DFT results

Within optB88-vdW, wurtzite silicon carbide (started as wurtzite) (remark: doubtful: it includes the strain energy of another functional's geometry) is found to have an E − E(R3m) of 4.92 meV/atom.